Simulation summary

According to r2SCAN ΔSCF on r2SCAN+rVV10 geometries, a surface Zr atom (bonded to 8 O; 1.9 Å below the adsorbate-free surface's top heavy atom) beside intact adsorbed Si(nPr)(OMe)3 on ZrO₂(1̄11) (monoclinic, hydroxylated, bridging OH at 4.5 nm⁻²) (coverage 0.75 per nm²) (remark: its lab check passed, but had no case like this; its calibration, in a metal, may not carry over; a bond of the surface opens; less sure for a transition metal in a compound) has a BE(Zr 3d5/2) relative to E_vac of the surface prior to adsorption (single-line experimental calibration) of 186.31 eV.